Simulation summary

C10H11NO2S (P-1) by r²SCAN+rVV10 => electron density of states mass 2.3 m_e, effective density of conduction states at 300 K 9e+19 per cm³, distance to the next conduction band 0.07 eV, hole mass 5.2 m_e, hole density of states mass 6.0 m_e, effective density of valence states at 300 K 3.7e+20 per cm³
Co1 Ga2 Se4 (I-4) by DFT (r2SCAN) => electron density of states mass 4.4 m_e, effective density of conduction states at 300 K 2.3e+20 per cm³, distance to the next conduction band of its spin 0.05 eV, hole mass 1.4 m_e, hole density of states mass 1.8 m_e, effective density of valence states at 300 K 6.3e+19 per cm³
Br6 Ca1 Er1 Tl1 (P-31c) by r²SCAN+rVV10 => electron density of states mass 2.5 m_e, effective density of conduction states at 300 K 1e+20 per cm³, distance to the next conduction band 0.00 eV, hole mass 0.80 m_e, hole density of states mass 0.77 m_e, effective density of valence states at 300 K 1.7e+19 per cm³
C15H12Br2N2 (P-1) by r²SCAN+rVV10 => electron density of states mass 3.8 m_e, effective density of conduction states at 300 K 1.9e+20 per cm³, distance to the next conduction band 0.19 eV, hole mass 5.6 m_e, hole density of states mass 4.7 m_e, effective density of valence states at 300 K 2.5e+20 per cm³
C4H12N6 (P21/c) by r²SCAN+rVV10 => electron density of states mass 1.9 m_e, effective density of conduction states at 300 K 6.5e+19 per cm³, distance to the next conduction band 0.00 eV, hole mass 3.2 m_e, hole density of states mass 6.5 m_e, effective density of valence states at 300 K 4.1e+20 per cm³
Ca2 O5 W1 (Pnma) by DFT (r2SCAN) => electron density of states mass 2.3 m_e, effective density of conduction states at 300 K 8.9e+19 per cm³, distance to the next conduction band 0.00 eV, hole mass 2.8 m_e, hole density of states mass 6.1 m_e, effective density of valence states at 300 K 3.7e+20 per cm³
F6 Na1 V1 (C2/m) by DFT (r2SCAN) => electron density of states mass 31 m_e, effective density of conduction states at 300 K 4.4e+21 per cm³, distance to the next conduction band 0.00 eV, hole mass 10 m_e, hole density of states mass 15 m_e, effective density of valence states at 300 K 1.5e+21 per cm³
Ba2La(CO3)3F (P21/m) by DFT (r2SCAN) => electron density of states mass 36 m_e, effective density of conduction states at 300 K 5.5e+21 per cm³, distance to the next conduction band 0.00 eV, hole mass 2.9 m_e, hole density of states mass 3.4 m_e, effective density of valence states at 300 K 1.5e+20 per cm³
As3 Cs5 Si1 (Pnma) by r²SCAN+rVV10 => electron density of states mass 2.3 m_e, effective density of conduction states at 300 K 8.5e+19 per cm³, distance to the next conduction band 0.00 eV, hole mass 3.1 m_e, hole density of states mass 3.8 m_e, effective density of valence states at 300 K 1.9e+20 per cm³
Zn(NH3)2(NH2)Br (P21/c) by r²SCAN+rVV10 => electron density of states mass 0.40 m_e, effective density of conduction states at 300 K 6.4e+18 per cm³, distance to the next conduction band 1.13 eV, hole mass 8.9 m_e, hole density of states mass 12 m_e, effective density of valence states at 300 K 1.1e+21 per cm³
RaLuFe4O7 (P1) by r²SCAN+U => electron density of states mass 8.0 m_e, effective density of conduction states at 300 K 5.7e+20 per cm³, distance to the next conduction band of its spin 0.02 eV, hole mass 25 m_e, hole density of states mass 12 m_e, effective density of valence states at 300 K 1.1e+21 per cm³
Br3 Cl1 Mn1 Rb2 (Ama2) by r²SCAN+U+rVV10 => electron density of states mass 0.24 m_e, effective density of conduction states at 300 K 3e+18 per cm³, distance to the next conduction band of its spin 1.30 eV, distance to the conduction bottom of the other spin 0.31 eV, hole mass 7.3 m_e, hole density of states mass 4.0 m_e